MP2 (Psi4) predicts that F₂(H₃SiO)Si-OCF₃ (COF₂ elimination) has an energy barrier of 1.426 eV.

CCSD(T) (Psi4, jul-cc-pV(D+d)Z) gives F₃Si-CH₂CHF₂ (CH₂CHF elimination) an energy barrier of 1.345 eV.

MP2 (PySCF) gives the reaction of HF with F2Si in an F-capped Si2O2 ring an energy barrier of 0.487 eV.

CCSD(T) at the basis limit predicts that F₂(H₃SiO)Si-OCF₂CF₃ (CF₃COF elimination) has an energy barrier of 1.530 eV.

CCSD(T) (PySCF, jul-cc-pV(D+d)Z) predicts that the reaction of HF with H2Si in an H-capped Si2O2 ring has an energy barrier of 0.342 eV.

CCSD(T) at the basis limit gives the reaction F(HO)₂Si–OSiH₃ + HF + HF → products an energy barrier of 0.136 eV and an E_rxn of -0.132 eV.

ωB97M-V (PySCF) gives F₃Si-CH₂CH₂F (C₂H₄ elimination) an energy barrier of 1.141 eV.

CCSD(T) (Psi4, jul-cc-pV(D+d)Z) gives the F(H₃SiO)₂Si-OH + HF + H₂O reaction an energy barrier of -0.165 eV.

CCSD(T) at the basis limit gives HF attack on H₃Si–OSiH₃ an energy barrier of 0.934 eV and an E_rxn of -0.179 eV.

CCSD(T) at the basis limit gives F₃Si-CF₂CF₃ (C₂F₄ elimination) an energy barrier of 1.989 eV and an E_rxn of -0.219 eV.

MP2 (Psi4, basis: jun-cc-pV(Q+d)Z) predicts that the F₃Si-OSiF₃ + HF + H₂O reaction has an energy barrier of 0.164 eV.